First-principles data

Eliashberg theory (on r²SCAN's linear response, with PBEsol's spin-orbit correction) run on Hf₃TiC₄ (space group R3̄m, No. 166), spin-orbit: if heavy finished: isotropic Eliashberg Tc (r2SCAN, SOC-corrected where applicable) = 0.0 K, anisotropic Eliashberg Tc (r2SCAN, with any spin-orbit correction) = 0.0 K, electron-phonon coupling constant = 0.20, electron-phonon-coupling-weighted log-average phonon energy = 40.1 meV, Sommerfeld constant from r2SCAN with any spin-orbit coupling correction included = 2.50 mJ/(mol K²), λ⟨ω²⟩ (r2SCAN, with any SOC correction) = 523 meV²
Boltzmann transport with scattering in proportion to the density of states (r²SCAN's bands fitted to HSE06's, with spin-orbit coupling) run on cadmium selenide (space group P3₂21, No. 154), temperature: 600, bands: hse06, doping: 21 finished: Seebeck coefficient at 600 K and a hole concentration of 10²¹ cm⁻³ with a scattering rate proportional to the density of states = 15 μV/K
PBEsol run on CoScTe (space group F4̄3m, No. 216) finished: ΔHf = -0.86 eV per atom
r2SCAN run on rutile GeO2 (space group P42/mnm) finished: bulk modulus = 252 GPa; vs experiment: bulk modulus = 259 GPa (tetragonal)
r2SCAN run on Ti₈C₄N₃ (space group C2/m, No. 12) finished: magnetic moment per atom = 0.00 μB per atom
r²SCAN+D3 run on Al₂BiAs (space group I4̄2d, No. 122) finished: mean sound velocity (Debye average) = 2.84 km/s, fastest elastic wave speed in any crystal direction = 4.80 km/s, speed of the slowest acoustic mode in its slowest direction = 2.10 km/s, Zac (polycrystalline) = 23.7 MRayl, amorphous limit of the lattice thermal conductivity at 300 K from the Cahill model = 0.57 W/(m·K)
r2SCAN run on SrBi3 (space group Pm-3m) finished: calculated band gap = 0.00 eV; vs experiment: band gap = 0 eV (L1_2, a metal, no gap)
r2SCAN run on BaRhSn (space group Pnma, No. 62) finished: mean atomic volume = 25.7 Å³/atom